Computed values

When a nearest-neighbor F$_{\mathrm{O}}$–Mg$_{\mathrm{Zr}}$ pair in monoclinic zirconium oxide (charge 0, spin 1/2, on the O site with 3 Zr at a mean 2.09 Å, about C1 symmetry, nucleus: Zr with 7 O at 2.03 to 2.26 Å, 2.2 Å from the atom with the most spin) is calculated with DD-PBE0 on HSE06 geometries (remark: this charge is never the stable one; the isotropic part is numerically unsure by about 3 MHz; the isotropic part lacks core polarization), the ⁹¹Zr isotropic hyperfine coupling constant is 10.8 MHz.